First-principles data

PBEsol gives Ca$_{4}$NSbTe (Cmcm) a ΔE$_{f}$ of -1.29 eV/atom.
EAM (force field) gives Pt$_{3}$W (Pmmm) an average volume per atom of 15.7 Å³ per atom.
HSE06 predicts that InAu$_{2}$ (Fd$\bar{3}$m) has a calculated bandgap of 0.00 eV.
rVV10 predicts that Te$_{4}$Sb$_{3}$AsI$_{4}$ (Cm) has a K$_{0}$ of 22 GPa.
r²SCAN+SOC predicts that IrNiRu$_{2}$Sr$_{2}$As$_{4}$ (C222) (biaxially strained by -1.2% in the (010) plane) has an average volume per atom of 19.5 Å³ per atom.
r2SCAN gives Cd$_{3}$LiCsO$_{4}$ (Cm) an average volume per atom of 16.0 Å³ per atom.
HSE06+D3(BJ) gives Sn$_{2}$ZrHfSe$_{4}$Te$_{4}$ (C2/m) an average volume per atom of 26.2 Å³ per atom.
optB88-vdW gives TiPdAl (P63/mmc) a calculated bandgap of 0.00 eV.